Calculated properties

HSEsol predicts that BaCd2Sb2 [P-3m1, no. 164] has a volume of 31 Å³ per atom.

r2SCAN gives CoNaS2 [R-3m, no. 166] a volume of 16 Å³ per atom.